Simulation summary

ωB97M-V//ωB97X-D3(BJ) predicts that the gas-phase ion-pair formation e⁻ + Pt(CO)2(CNMe) → Pt(CO)(CNMe)⁻ + CO⁺ + e⁻ (CNMe: methyl isocyanide) (remark: not checked against measurements) has a 0 K thermochemical threshold energy of 14.51 eV. r2SCAN+rVV10//rev-vdW-DF2 predicts that BI* + H* → HI* + B* on Mo(110) (remark: not checked against measurements) has an energy change of the surface reaction, each species adsorbed on its own of 1.56 eV. transition-state theory on r2SCAN+rVV10 gives the reaction [C2H5S]* + Ru(tmm)(CO)3 → [C2H5S]Ru(tmm)(CO)2* + CO (Ru(tmm)(CO)3 = tricarbonyl(trimethylenemethane)ruthenium) at a full inhibitor layer of ethanethiol (bound by EtSH → C2H5S* + ½ H2; 6.3 per nm²), less one molecule per cell, on clean Ru(0001) surface (1.57 nm² periodic slab, gas held at 10 Pa) (remark: not checked against measurements; from a constrained structure, not a true saddle; other bonds change too; the top may be a constrained point on the way into the layer; with estimated vibrations) a base-10 logarithm of the Arrhenius A factor for reaction from the adsorbed precursor state in s⁻¹ at 250 °C of 12.5 and a lg(k/s⁻¹) for the reaction starting from the adsorbed state, 250 °C of -13.2. r2SCAN+rVV10 gives a shorted capacitor of polar (Pca21) Hf0.5Zr0.5O2 (001) between Ti-ended TiN(111) electrodes (8 cation planes thick, ordered alloy, rock-salt TiN strained to fit the film, abrupt single-domain model, polarization counted from cubic fluorite, with 1/6 O removed for each outermost cation at its top interface, polarized away from the top interface, at the interface that the polarization points toward) (remark: not checked against measurements; the film became distorted at an interface; the film reconstructed here) a density of atomic contacts across the interface between film-side O and electrode-side Ti of 22.7 per nm², a minimum distance between O in the film and Ti in the electrode of 2.08 Å, an average O(film)–Ti(electrode) contact distance of 2.19 Å, a density of atomic contacts across the interface between film-side Hf and electrode-side Ti of 12.6 per nm², a minimum distance between Hf in the film and Ti in the electrode of 2.87 Å and an average Hf(film)–Ti(electrode) contact distance of 3.27 Å. PBEsol on HSE06 geometries gives N on O's site next to interstitial H in monoclinic ZrO2 in P21/c (charge +1, spin 1/2, on the O site with 3 Zr at a mean 2.09 Å, about C1 symmetry, nucleus: O with 3 Zr at 2.05 to 2.20 Å, 2.64 Å from the atom with the most spin) (remark: this charge is never the stable one; the sign means little, as η is near 1) a nuclear quadrupole coupling constant of ¹⁷O of -1.60 MHz. LAK on r2SCAN geometries gives a Ga atom (neighbours O at 1.81, 1.84, 1.85 and 1.93 Å; nearest metal Ga at 3.15 Å; 3.72 Å from the defect) at interstitial H (charge +1; as a hydroxyl; nearest metals Ga at 2.3 Å, Zn at 2.4 Å, Ga at 2.8 Å, In at 3.1 Å and Zn at 3.2 Å) in a-In–Ga–Zn–O with cation ratio In:Ga:Zn = 4:2:3 (remark: such values missed their lab check; a learned potential made the glass) a C_Q (e²qQ/h) of ⁷¹Ga of -19.2 MHz and an electric-field-gradient (EFG) asymmetry η of 0.86. rev-vdW-DF2//r2SCAN+rVV10 gives the reaction O-H* + RuCpEt(CO)2 → O-Ru(C5H5)(CO)2* + C2H6 (RuCpEt(CO)2 = dicarbonyl(cyclopentadienyl)(ethyl)ruthenium) at a full inhibitor layer of (dimethylamino)trimethylsilane (bound by SiMe3(NMe2) + H* → SiC3H9* + C2H7N; 2.8 per nm²) on amorphous SiO2 with 4.1×10¹⁴ OH/cm² (1.45 nm² supercell) (remark: not checked against measurements; from a constrained structure, not a true saddle; one patch of a glass that a learned potential made; the slab has a lower form) a ΔE‡ relative to the separated reactants of 3.45 eV, an activation barrier from the adsorbed state of 3.94 eV and a change in transition-state energy on inhibition, inhibited minus uninhibited, most favourable site on each surface of 3.31 eV. scalar-relativistic MP2 predicts that the nitrogen–calcium neutral-atom pair in isolation (lowest-energy electronic solution found, head-on encounter, energy as ECM) (remark: not checked against measurements) has a r_min(E = 1 eV) of 1.514 Å, a r_min(E = 3 eV) of 1.388 Å, a r_min(E = 10 eV) of 1.168 Å, a r_min(E = 100 eV) of 0.738 Å, a r_min(E = 1000 eV) of 0.3383 Å and a r_min(E = 3000 eV) of 0.2059 Å. HSE06 hybrid DFT predicts that an O vacancy with added 2 F near the interface of amorphous Al2O3 on β-Ga2O3(-201) (1.1 Å from interface 1 on the amorphous Al2O3 side) (remark: one site in one model; not checked against measurements) has a binding energy against dissociation into 2 free F atoms (positive = bound), with charge 0 conserved of 11.10 eV and a binding energy (positive if bound) relative to 2 free F atoms (Fermi level at the CBM of β-Ga2O3) of 11.10 eV. r2SCAN ΔSCF gives the point defect H_i in rhombohedral perovskite lanthanum aluminium oxide (charge +1, atom: O with 1 H at 0.98 Å, 2 Al at 1.97 to 2.07 Å and 4 La at 2.56 to 3.01 Å, 1.0 Å from the defect) (remark: such values missed their lab check) an O 1s core-level binding energy shift from the defect-free crystal of 2.48 eV, an initial-state O 1s binding-energy shift with respect to the pristine crystal of 1.95 eV and a screening contribution to the O 1s binding-energy shift with respect to the pristine crystal of 0.53 eV. r2SCAN+rVV10 gives a single Ni atom adsorbed on a two-monolayer pseudomorphic Ni film on Co(0001) (remark: this method missed its lab check on metal adatoms; the added element's arrangement is assumed) an adatom adsorption energy, E_ads = E(slab+atom) − E(slab) − E(atom) of -3.632 eV. r2SCAN meta-GGA predicts that an O atom (bonded to 2 In, 1 Ga and 1 Zn at 1.93 to 2.20 Å) in a-In–Ga–Zn–O with cation ratio In:Ga:Zn = 3:1:2 (quenched sample no. 7, free of defects) (remark: such values missed their lab check; a learned potential made the glass) has a ¹⁷O quadrupolar coupling constant C_Q of 1.05 MHz and an electric-field-gradient (EFG) asymmetry η of 0.87. PBE0-D3(BJ) gives the gas-phase reaction AlH3(NMe3) → AlH3 + NMe3 (remark: this method missed its lab check) a BDE at 298 K of 136.3 kJ mol⁻¹ and a reaction entropy at 298 K and 1 bar of 151 J/(mol K). DFT (PBEsol) predicts that the point defect Cl_i in wurtzite aluminium nitride in P63mc (charge state +1) has an interatomic distance r_Cl–N (2nd nearest N) of 2.23 Å and a bond-stretching force constant between chlorine and its 2nd closest nitrogen atom of 4.0 eV/Å². B3LYP-D4/C-PCM with no outer waters predicts that aqueous [Al(C2HO4)(H2O)4]²⁺ (octahedral, singlet, ligand bound by 2 carboxyl O, protonated at carboxyl O; ligand, in any protonation state: oxalate) has an O-H bond distance (most positive H) of 0.973 Å, a zero-point vibrational energy of 370.8 kJ mol⁻¹ and a number of atoms directly bonded to the aluminum atom of 6. r2SCAN meta-GGA gives the point defect C_i in Al3Pd2 in P-3m1 (remark: not checked against measurements) a formation energy relative to the most stable C site in the extreme Pd-rich limit, where a native defect has zero formation energy of 0.00 eV, a formation energy relative to the most stable C site in the extreme Al-rich limit, where a native defect has zero formation energy of 0.96 eV and a relative formation energy of C (most stable site = 0) at chemical potentials midway between the two limits of 0.43 eV. r2SCAN + T-matrix and Boltzmann transport gives Re on Ge's site in diamond-cubic Ge in Fd-3m (charge -1, no free-carrier scattering, 1e20 defects/cm³) (remark: this method missed its lab check on dopants that give free carriers) a mean inverse phonon lifetime at 0.5 THz from defect-induced force-constant changes alone of 0.010 ns⁻¹, a mean inverse phonon lifetime at 1 THz from defect-induced force-constant changes alone of 0.19 ns⁻¹, a mean inverse phonon lifetime at 1.5 THz from defect-induced force-constant changes alone of 1.7 ns⁻¹, a mean inverse phonon lifetime at 2 THz from defect-induced force-constant changes alone of 27 ns⁻¹, a mean inverse phonon lifetime at 3 THz from defect-induced force-constant changes alone of 22 ns⁻¹ and a mean inverse phonon lifetime at 4 THz from defect-induced force-constant changes alone of 7.6 ns⁻¹. HSE06-D3//r2SCAN+rVV10 gives atomic Cl adsorbed on zinc-blende ZnS(110), with one H2S for each top Zn, a third of them split into SH and H (coverage 0.82 per nm², reacted: on 1 Zn, H2S came loose from the slab, and in the surface 1 S-Zn bond opened) (remark: not checked against measurements; the surface is metastable, as it has a lower form; other products may be lower) an energy change on reactive adsorption of the gas-phase molecule (negative if exothermic) of -1.69 eV. RPBE//rev-vdW-DF2 predicts that the ALD surface step CH3OH* + Cl* → CH3O* + HCl* on Rh(111) with 6.0 nm⁻² of preadsorbed Cl (surface cell area 1.01 nm²) (remark: not checked against measurements) has an energy change of the surface reaction, each species adsorbed on its own of 1.16 eV. HSE06+rVV10 on r2SCAN+rVV10 geometries predicts that one Au atom on free-standing monolayer 1H-WSe2 with two neighbouring Se vacancies in the upper face (remark: the same calculation in r2SCAN+rVV10 missed its lab check) has a binding energy at the most stable site, relative to the free atom (positive = bound) of 3.31 eV, a relative energy of the permeation transition state (reference: isolated atom) of 1.45 eV, an energy of the most strongly bound site measured from the adatom state on the pristine sheet of -2.50 eV and a transition-state energy for passing through the sheet, relative to an adatom on the pristine sheet of 2.26 eV. r2SCAN+rVV10 + SOC predicts that Au_W defect in a free-standing 2H-WSe2 monolayer (remark: such values missed their lab check) has a trap level Et − Ev (0/-) of 0.90 eV, a trap depth Ec − Et (0/-) of 0.51 eV, an ε(0/-1) − E_vac of -4.19 eV, a trap level Et − Ev (-/2-) of 1.81 eV, a trap depth Ec − Et (-/2-) of -0.40 eV and an ε(-1/-2) − E_vac of -3.28 eV. r2SCAN ΔSCF on r2SCAN+rVV10 geometries predicts that a Ga atom (bonded to 3 C, and to O of the surface) of intact adsorbed GaMe3 on hydroxylated monoclinic HfO2(-111), with 2.3 terminal OH and 2.3 bridging OH per nm² (coverage 0.76 per nm²) (remark: not checked against measurements) has a Ga 2p3/2 binding energy shift relative to Ga bonded to 3 C in gas-phase trimethylgallium of -1.88 eV, an initial-state part of the Ga 2p3/2 shift (relative to Ga bonded to 3 C in gaseous GaMe3) of -0.69 eV and a final-state (screening) part of the Ga 2p3/2 shift (relative to Ga bonded to 3 C in gaseous GaMe3) of -1.19 eV. HSE06 on r2SCAN+rVV10 geometries gives Ca-Zr co-doped wurtzite AlN with 25% Ca and 25% Zr on the cation sites (no applied stress, one quasirandom Al24Ca12Zr12N48 supercell, lowest-energy route found for polarity inversion of 48 f.u., path unconstrained) (remark: not checked against measurements) a ferroelectric switching barrier of 32.3 meV per formula unit. one-shot HSE06 on r2SCAN+rVV10 orbitals and geometries predicts that a free-standing (10-10) film of 6 cation layers cut from wurtzite (P63mc) GaN (2×1 cell, with 3 HF taken up on each face per 33 Å² cell) (remark: not checked against measurements; some molecules are loosely bound and turn easily; sensitive to the arrangement of H) has a ΔIP vs. bare film (bulk VBM reference, mean of both surfaces) of 2.11 eV. TASK on r2SCAN+rVV10 geometries gives a short-circuited RuAl(110)/Hf0.5Zr0.5O2(001)/RuAl(110) capacitor with a ferroelectric Pca2_1 film (8 cation planes in the ordered alloy film, lattice mismatch taken up by straining the CsCl-type RuAl, sharp-interface monodomain model, polarization relative to the cubic fluorite parent) (remark: the same calculation in r2SCAN+rVV10 missed its lab check; includes any change in the interface's bonding) an n-type SBH difference between polarization states (away from minus toward the electrode) of 0.13 eV. transition-state theory on r2SCAN+rVV10 gives the ligand transfer O* + BBr3 → O-BBr2* + Br*, which hands Br to a top Al atom (originally bonded to 3 O) on clean α-Al2O3(0001) (1.37 nm² surface cell) (remark: not checked against measurements) a log10(k/s⁻¹) from the adsorbed state at 150 °C of 11.4, a log10(k/s⁻¹) from the adsorbed state at 250 °C of 11.7 and a log10(k/s⁻¹) from the adsorbed state at 350 °C of 11.9. ωB97X-D3(BJ) predicts that the saddle point for the gas-phase OsO4 + SiH4 → OsO2(SiH3O)(OH) addition (via the spin-singlet route) has an imaginary frequency magnitude of 891 1/cm, an osmium–silicon interatomic distance for the additional bond joining the reactants of 3.52 Å, an order of the additional osmium-silicon bond between the two reacting species from Mayer analysis of 0.14 and a sum of Hirshfeld charges on the atoms of the first reactant of -0.05 e. r2SCAN-D4//ωB97X-D3(BJ) predicts that the gas-phase dissociative ionization e⁻ + SiF(OMe) → Si(OMe) + F⁺ + 2 e⁻ (remark: not checked against measurements) has a 0 K thermochemical threshold energy of 23.94 eV. RPBE ΔSCF on r2SCAN+rVV10 geometries gives a C atom (bonded to 2 H, N and C; one of 2 alike) of gaseous bis(1-dimethylamino-2-methyl-2-propoxo)tin (Sn(dmamp)2) (isolated-molecule calculation) a binding energy Eb of the carbon 1s level with respect to the vacuum level on a scale anchored to one measured peak of 290.63 eV and a C 1s core-level shift with respect to C bound to 4 H atoms in gaseous CH4 of -0.21 eV. PBEsol on r2SCAN+rVV10 geometries gives a shorted capacitor of polar (Pca21) HfO2 (111) between Rh(111) electrodes (6 cation planes thick, fcc Rh strained to fit the film, abrupt single-domain model, polarization counted from cubic fluorite) (remark: the same calculation in HSE06 missed its lab check) an electron barrier Φe at the interface with negative bound polarization charge of 2.05 eV, an electron barrier Φe at the interface with positive bound polarization charge of 2.16 eV, a φBp at the interface where P points from the electrode into the film of 2.31 eV and a hole SBH at the interface on the head side of the polarization vector of 2.20 eV. r2SCAN on r2SCAN+rVV10 geometries gives a Si atom (in H7NSi3; bonded to 2 H and N, and to Co of the surface; one of 2 alike) of reacted trisilylamine (split into H7NSi3 (on Co and Si), H (on Co) and H (on Co and Si)) on clean CoSi2(111) with the surface stacking sequence Si/Co/Si (areal coverage of 0.91 per square nanometer) (remark: other products may be lower) a ground-state q_Bader(Si) of 2.03 e, a q_Bader(Si) with the core hole (hole charge included) of 1.24 e and a core-hole-induced increase in the adsorbate's Bader electron count (overestimates CT) of 1.03. B2GP-PLYP-D3(BJ)//ωB97X-D3(BJ) gives the gas-phase dissociation InMe(AsH3) → In(AsH3) + CH3 (remark: not checked against measurements) a bond dissociation energy at 0 K of 2.23 eV.